At the r2SCAN meta-GGA level, Sc₂CuGe in P2₁/m, #11 shows an average Bader volume per Sc atom of 12.2 Å3, an average Bader volume per Cu atom of 21.8 Å3 and an average Bader volume per Ge atom of 27.4 Å3.
According to r2SCAN meta-GGA, cubic Zn₃N₂ has an average Bader volume per Zn atom of 10.6 Å3 and an average Bader volume per N atom of 12.7 Å3.
According to r2SCAN meta-GGA, SrVGe₃ in P6₃/mmc, #194 has an average Bader volume per Sr atom of 17.3 Å3, an average Bader volume per V atom of 11.9 Å3 and an average Bader volume per Ge atom of 23.1 Å3.
According to r2SCAN meta-GGA, ScPdZn3 in Pm-3m has an average Bader volume per Sc atom of 11.4 Å3, an average Bader volume per Pd atom of 19.9 Å3 and an average Bader volume per Zn atom of 16.3 Å3.
At the r²SCAN+rVV10 level, Na₃Y₂PaSe₆ in C2/m, #12 shows an average Bader volume per Na atom of 9.4 Å3, an average Bader volume per Y atom of 15.5 Å3, an average Bader volume per Pa atom of 22.0 Å3 and an average Bader volume per Se atom of 37.2 Å3.
According to r2SCAN meta-GGA, Y2AuIn8 in P4/mmm has an average Bader volume per Y atom of 17.4 Å3, an average Bader volume per Au atom of 25.3 Å3 and an average Bader volume per In atom of 26.2 Å3.
At the r²SCAN+rVV10 level, PaSbS4 in C2/m shows an average Bader volume per Pa atom of 19.0 Å3, an average Bader volume per Sb atom of 20.4 Å3 and an average Bader volume per S atom of 29.9 Å3.
According to r2SCAN meta-GGA, MnFe6Ga6 in Immm has an average Bader volume per Mn atom of 13.0 Å3, an average Bader volume per Fe atom of 12.2 Å3 and an average Bader volume per Ga atom of 15.3 Å3.